First-principles data

the reaction 9/4 Pt(s) + O3(g) → 3/4 Pt3O4(s) / RPBE//rev-vdW-DF2 (remark: not checked against measurements) / electronic reaction energy ΔE<sub>r</sub>: -3.02 eV / free energy of reaction, ΔG<sub>r</sub>, at 200 °C and a partial pressure of 1 bar for each gas: -1.95 eV / free energy of reaction, ΔG<sub>r</sub>, at 300 °C and a partial pressure of 1 bar for each gas: -1.74 eV / free energy of reaction, ΔG<sub>r</sub>, at 400 °C and a partial pressure of 1 bar for each gas: -1.54 eV
Ni(CH<sub>2</sub>CHCH<sub>2</sub>)<sub>2</sub>(ads) → Ni(CH<sub>2</sub>CHCH<sub>2</sub>)(CH<sub>2</sub>CCH<sub>2</sub>)(ads) + H(ads) on Ni-terminated δ-Ni<sub>2</sub>Si(100) (axes b < a < c), Si-precovered at 13.4 nm⁻², A = 1.05 nm² / optB88-vdW//rev-vdW-DF2 (remark: the same calculation in rev-vdW-DF2 missed its lab check on clean surfaces' barriers; the barrier may be far too high, as the path may not begin at the reactant's lowest pose; the surface itself rearranges; the clean surface was searched harder than the layer; DFT didn't follow the whole path; it binds differently on the clean surface) / transition-state destabilization relative to the clean surface, both energies referenced to the gas (positive = less stable): 0.51 eV
BN (F-43m), C on N's site next to a vacancy of N, charge +1, spin 1/2, about Cs symmetry, nucleus: C with 4 B at 1.49 to 1.62 Å, part of the defect, 4.1 Å from the atom with the most spin / r2SCAN on HSE06 geometries / net unpaired spin inside the atomic Voronoi polyhedron: 0.033 electrons
a-InGaO (In:Ga = 2:1), hydroxyl's O at interstitial H (charge -1; with two electrons trapped on metals) / r2SCAN meta-GGA (remark: such values missed their lab check; a learned potential made the glass; most sites may ionize in a larger cell; some sites aren't minima in HSE06; some sites include a lasting rearrangement of the glass; most sites are probably less stable than at charge +1) / mean magnitude of the nuclear quadrupole coupling constant C_Q of ¹⁷O over the 14 sites bonded to 3 In: 4.89 MHz / absolute value of C_Q(¹⁷O), averaged over the 4 sites with 1 In + 1 Ga coordination: 5.80 MHz
3C-SiC, P–vacancy defect pair (P<sub>Si</sub>–V<sub>C</sub>), 3C polytype, charge 0, spin 1/2, about Cs symmetry, nucleus: C with 4 Si at 1.88 to 1.89 Å, 1.89 Å from the atom with the most spin, mean of 2 alike / HSE06 hybrid DFT / ¹³C isotropic hyperfine parameter a<sub>iso</sub>: 8.96 MHz / dipolar ¹³C hyperfine coupling constant T (A∥ = a<sub>iso</sub> + 2T): 3.08 MHz / net unpaired spin inside the atomic Voronoi polyhedron: 0.031 electrons / l = 0 projected spin population in the atom's PAW sphere: 0.002 electrons / PAW-sphere p spin population of the atom: 0.012 electrons
AuAl2 (Fm-3m), Ta on Al's site / r2SCAN meta-GGA / Bader charge on Ta: 1.39 e / atomic magnetic moment of tantalum: 0 Bohr magnetons / relaxation volume ΔV<sub>rel</sub>: 4.7 Å3 / shortest tantalum-gold distance: 2.63 Å / shortest tantalum-aluminum distance: 3.02 Å
amorphous Si<sub>3</sub>N<sub>4</sub> functionalized with NH<sub>2</sub> (4.3/nm²) and NH (4.3/nm²), etch step (*N)2(*NH)Si(NH2) + HCl(g) → (*N)2(*NH)SiCl + NH3(g) (HCl replacing NH2), at the Si atom initially coordinated to four N atoms at 1.71, 1.71, 1.81 and 1.85 Å, breaking the 1.71 Å bond, 1.16 nm² supercell / r2SCAN+rVV10 (remark: this method missed its lab check on barriers; a higher saddle may lie on the way; a proton is already shared or passed in the adsorbed state; its edge-sharing tetrahedra may be unusually reactive; one patch of a glass that a learned potential made; one site of one small amorphous model; the saddle covers only a later part of the step; the surface is metastable, as it has a lower form) / E(TS) − E(adsorbed reactants): 1.62 eV
cubic BN (F-43m) with Si on 6.25% of the N sites (5.3×10²¹ cm⁻³), periodic array of neutral dopants, at the undoped r2SCAN lattice, site symmetry -43m, no spin-orbit coupling / TASK on r2SCAN geometries (remark: not checked against measurements; another form is close in energy, and other methods may prefer it; its carriers are neither clearly free nor bound; the valence band edge is ill-defined) / calculated mean energy of the lowest minority-channel dopant-induced gap band relative to the valence-band maximum: 1.65 eV / calculated low-energy edge of the first minority-channel impurity band in the forbidden gap, referenced to the valence band edge: 1.46 eV / calculated top of the lowest minority-spin impurity band in the gap above the valence band edge: 2.47 eV / degree of occupation of the lowest minority-spin impurity band in the forbidden gap: 96 % / PDOS weight on Si of the lowest minority-spin in-gap impurity state: 29 % / proportion of the lowest in-gap impurity band localised on the neighbours of Si (minority spin): 35 %